When an O atom (bonded to 1 In and 3 Zn; 3.30 Å from the defect) at an O vacancy holding one H (charge +1; as H on metal; the missing O was bonded to 1 In and 3 Zn; nearest metals Zn at 1.9 Å, Zn at 2.0 Å, In at 2.0 Å, Zn at 2.8 Å and Zn at 3.3 Å) in InGaZnO₄ in the amorphous phase is calculated with LAK on r2SCAN geometries (remark: such values missed their lab check; a learned potential made the glass; includes a lasting rearrangement of the glass; the sign means little, as η is near 1), the ¹⁷O C_Q is 2.25 MHz.